formula, symmetry, system, method, calculated band gap [eV]
Ga7P3As3Sb, R3m, +2.4% uniaxial strain along [0001], r²SCANh, 0.50
Zr2VC, P-6m2, on the lattice of Zr2TiC, HISS, 0.00
CdCN2, R-3m, -, hybrid DFT (HSE06), 3.65
Pb2GeSi, I212121, -, hybrid DFT (HSE06), 0.00
HgZnCd2SSe3, Cm, -, hybrid DFT (HSE06), 1.25
Rb3Al2GaBi3H3, R3, "+3% uniaxial strain along [1-100], other dimensions held", GW (G0W0 from r²SCAN), 0.79
Cs3SO4H, P-43m, -, hybrid DFT (HSE06), 3.86
Au2CdGeS3Te, Cm, -, DFT (PBEsol), 0.00
V2MoTe6, C2/m, "-2.25% uniaxial strain along [010], other dimensions held", HSE06+D3(BJ), 0.00
NaTlZnS2, C2/m, -, LDA+U, 1.31
RePtMo2S8, P-6m2, -, r²SCAN+D3(BJ), 0.00
Li3NbO4, I4/mmm, at 6 GPa, HISS+SOC, 3.29
TaRh2In, Fm-3m, -, DFT (PBEsol), 0.00
Ag2TeI4, I4/m, +0.8% biaxial strain in the (100) plane, SOGGA11-X, 4.05
CaMn3O6, R3, -, rMGGAC, 1.25
NaLiNb2S4, P-3m1, -, hybrid DFT (HSE06), 1.09
Tl3TeBr, C2/m, -, hybrid DFT (HSE06), 1.03
CrTaAs2, P-3m1, -, HSEsol, 0.00
HfZr3C, Pm-3m, on the lattice of HfZr3O, TM, 0.00
Mg2AuGa3, Pmm2, -, hybrid DFT (HSE06), 0.00
La2PtAuZn4, Amm2, -, DFT (r2SCAN), 0.00
Th2NPO, P3m1, -, TASK, 2.17
CaBiSbTiO6, R3, -, rev-vdW-DF2+U, 2.39
Li3BrICl, Cc, -, GW (G0W0 from r²SCAN), 7.01